hybrid DFT (HSE06) run on monoclinic hafnium oxide, substitutional Sr on the Hf site, net spin 1 μB at charge +1 and 0 μB at charge 0, in a metastable form at charge 0 (remark: such values missed their lab check) finished: ħΩ (charge +1, +1/0 configuration coordinate) = 30 meV, Franck–Condon shift dFC in charge state 0, from the geometry of charge state +1 = 1.52 eV, HR factor, q = 0, starting at the q = +1 geometry = 41, ħΩ (charge 0, +1/0 configuration coordinate) = 33 meV, photoluminescence linewidth at 0 K for recombination of a conduction-band electron with the defect in charge state +1 = 0.63 eV
hybrid DFT (HSE06) run on α-Al2O3 (space group R-3c), interstitial H next to interstitial O, charge 0, spin 1/2, about C1 symmetry, nucleus: O with 2 Al at 1.80 to 1.89 Å and 1 O at 1.86 Å, part of the defect and with the most spin (remark: this charge is never the stable one) finished: ¹⁷O Fermi contact term = -66.5 MHz, uniaxial hyperfine constant b of the oxygen-17 nucleus (A∥ = a + 2b) = -104 MHz, ¹⁷O quadrupolar coupling constant CQ = -8.20 MHz, EFG asymmetry parameter η = 0.66, Voronoi spin population of the atom = 0.596 electrons, site-projected net spin of s character (PAW sphere) = 0.012 electrons
rev-vdW-DF2 run on SiHCl3 adsorbed on the Ni (111) facet (remark: some starts fell apart, so it may be short-lived) finished: internal Cl-Si bond length of the adsorbate = 2.05 Å, internal Si-H bond length of the adsorbate = 1.48 Å
r2SCAN on HSE06 geometries run on cubic gallium arsenide, Ga-on-As antisite, charge +1, spin 3/2, about Td symmetry, nucleus: As with 4 Ga at 2.45 Å, 6.95 Å from the atom with the most spin, mean of 12 alike (remark: the ground state is unsure) finished: eQV_zz/h at the ⁷⁵As nucleus = 3.84 MHz, Voronoi spin population of the atom = 0.004 electrons
r2SCAN+rVV10 run on a-SiCN:H (39 at.% H, Si36N22C28H54), reaction Si-C + NH3 → Si-NH2 + H-C of one molecule with one Si-C bond, at one 1.92 Å bond picked for a low transition state, with the attacked Si bonded to 2 N and 2 C, and the leaving C to 1 H and 3 Si at angles of 93°, 102° and 146° to the bond, in the product (remark: the glass is a bond-switching model) finished: leaving-group distance d(Si–C_lg) at the attacked Si = 3.07 Å, Si–N_mol distance at the attacked Si = 1.73 Å, distance d(N–H) between the molecule's N and the H being transferred = 3.76 Å, distance of the transferred hydrogen atom from the leaving carbon atom = 1.09 Å
harmonic transition-state theory on rev-vdW-DF2 run on the reaction Mo(NH3)(CO)* → Mo(CO)* + NH3* on Mo/N-terminated β-Mo2N(001) (remark: this method missed its lab check on barriers; the program warned about an electronic state) finished: 300 °C reverse rate constant per site at unit coverages, log10(k/s⁻¹) = 5.5
DFT (r2SCAN) run on non-crystalline InGaZnO4, O atom (bonded to 2 In, 1 Ga and 1 Zn; 3.07 Å from the defect) at an O vacancy holding one H (charge +1; as H on metal; the missing O was bonded to 1 Ga and 3 Zn; nearest metals Zn at 1.8 Å, Zn at 1.9 Å, Zn at 2.6 Å, Ga at 3.0 Å and In at 3.4 Å) (remark: such values missed their lab check; a learned potential made the glass) finished: C_Q (e²qQ/h) of ¹⁷O = -1.38 MHz, EFG asymmetry parameter η = 0.52
HISS run on interstitial O2 molecule in 3:1:2 amorphous In-Ga-Zn oxide (ratio In:Ga:Zn), at a site beside a void where it rests at charge 0 as a triplet O2 molecule, with O bonded to In at 2.64 Å, and O bonded to In at 2.53 Å, In at 2.59 Å (remark: a learned potential made the glass; not checked against measurements, and a related check on crystals missed; one site in one model) finished: effective U of the defect = 0.53 eV
transition-state theory on r2SCAN+rVV10 run on a-SiOCN (11 at.% H, Si40O40N18C10H14 supercell), reaction Si-N + HCl → Si-Cl + H-N of one molecule with one Si-N bond, at one 1.74 Å bond picked as typical, with the attacked Si bonded to 3 O and 1 N, and the leaving N to 1 H and 2 Si at angles of 107° and 139° to the bond (remark: not checked against measurements; the glass is a bond-switching model; the attacked bond doesn't fully break; no tunnelling or back reaction) finished: log10(A/s⁻¹) at 25 °C (ZPE term included in A) = 12.6, log₁₀ of the elementary-step rate constant in s⁻¹ once the molecule has reached the bond, at 400 °C = -2.4, log10 of the rate in s⁻¹, normalized per bond, at the equilibrium gas loading for 1 bar and 400 °C = -5.7, log10(A/s⁻¹) at 400 °C (ZPE term included in A) = 12.1, log₁₀ of the elementary-step rate constant in s⁻¹ once the molecule has reached the bond, at 900 °C = 3.6, log10 of the rate in s⁻¹, normalized per bond, at the equilibrium gas loading for 1 bar and 900 °C = -1.0
r2SCAN on r2SCAN+rVV10 geometries run on low-k organosilicate glass (SiCOH) with a 2:3 CH3:Si ratio (Si27C18O45H54 supercell), reaction Si-CH3 + HCl → Si-Cl + CH4 of one molecule with one Si-CH3 bond, at one 1.84 Å bond picked as typical, with the attacked Si bonded to 3 O and 1 C, and the leaving C to 3 H and 1 Si at angles of 107°, 112° and 113° to the bond (remark: the same calculation in r2SCAN+rVV10 missed its lab check on reaction energies; the glass is a bond-switching model) finished: ΔE_rxn (vs. free molecule + empty glass, by-product removed to the gas phase, negative = favourable) = -1.06 eV
r2SCAN on r2SCAN+rVV10 geometries run on Si40C44H60 model of a-SiC:H at 42 at% H, one HCl molecule, at one cell's lowest site, centred 1.76 Å from the nearest atom of the undisturbed glass, closest contact H to H 1.44 Å (remark: not checked against measurements; the glass is a bond-switching model; for the intact gas, which may also react with the glass) finished: binding energy of the dissolved species in the host (free gas as zero, negative if bound) = 0.55 eV
PBEsol on HSE06 geometries run on diamond cubic silicon (space group Fd-3m), complex of a substitutional Zn dopant and a substitutional Zn dopant, charge 0, spin 1, about D3d symmetry, nucleus: Si with 4 Si at 2.35 to 2.36 Å, 3.8 Å from the atom with the most spin, mean of 12 alike (remark: the ground state is unsure; probably depends on the cell's size; the isotropic part lacks core polarization) finished: Fermi-contact hyperfine coupling a for silicon-29 = -2.11 MHz, silicon-29 dipolar hyperfine coupling constant (A∥ − A_iso)/2 = -1.24 MHz